Calculated properties

compound; case; theory; remark; result
ZrO2 (Pca2₁) doped with Ti at 3.12% of the cation sublattice; stress-free, one quasi-random Zr31TiO64 cell, uniform polarization reversal through the tetragonal structure; r2SCAN+rVV10; -; "cell volume per cation at the saddle point 33.89 Å^3; theoretical VBM–CBM gap (at the transition state) 3.7 eV"
dried a-SiO2 with strained, exposed Si atoms and 1.4 free OH groups per nm²; "surface O atom (bonded to Si, and to C of the adsorbate; 1.8 Å below the adsorbate-free surface's top heavy atom) beside reacted CO (inserted into a surface Si-O bond), coverage 0.69 per nm²"; HSE06 ΔSCF on r2SCAN+rVV10 geometries; "its lab check passed, but had no case like this; one small patch, and a learned potential made the glass; the surface is metastable, as it has a lower form; other products may be lower"; "oxygen 1s ionisation energy referred to the adsorbate-free surface's vacuum level after calibration against a single measured line 538.41 eV; O 1s binding energy shift relative to the substrate peak 0.25 eV"